Computed values

HfV3B4 (Pmm2) by r2SCAN -> average volume per atom 10.0 Å3/atom
C11H12O5S (P-1) by r2SCAN+rVV10 -> average volume per atom 9.2 Å3/atom
NaBaBS3 (C2/m) by r2SCAN -> average volume per atom 23.1 Å3/atom
BaSnSeS (P63mc) by r2SCAN+rVV10 -> average volume per atom 33.1 Å3/atom
Li8AuCd3 (Cm) by r2SCAN -> average volume per atom 17.4 Å3/atom
SrCd11 (I41/amd) by r2SCAN -> average volume per atom 23.1 Å3/atom
Cs4Au2BiSb (Amm2) by r2SCAN+rVV10 -> average volume per atom 41.5 Å3/atom
LuPt2Be (Cmcm) by r2SCAN -> average volume per atom 16.4 Å3/atom
Ta3TeBr7 (Cm) by r2SCAN+rVV10 -> average volume per atom 27.2 Å3/atom
PbPa2NpO8 (I-4m2) by r2SCAN -> average volume per atom 13.7 Å3/atom
C14H10BrNS (P-1) by r2SCAN+rVV10 -> average volume per atom 10.7 Å3/atom
Y2Ag3Zn (Pmm2) by r2SCAN -> average volume per atom 21.5 Å3/atom
C16 Zr2Rh by r2SCAN -> average volume per atom 19.9 Å3/atom
KCdAsO4 (R-3) by r2SCAN -> average volume per atom 17.0 Å3/atom
LiTl2MnBr5 (Cmc21) by r2SCAN+U+rVV10 -> average volume per atom 29.0 Å3/atom
FrBiO2 (C2/c) by r2SCAN+rVV10 -> average volume per atom 24.8 Å3/atom